Computed values

rMS-RPBEl run on Hf3Ti2S4Se6, sheet finished: electron affinity = 5.08 eV
DFT-r2SCAN run on V3Mo2Pd (#123), Ti substituting for vanadium (next to 4 Mo, 4 Pd and 6 V), on 1 of 12 sublattice sites finished: density of states within about 0.4 eV of the Fermi level = 0.902 states/eV per atom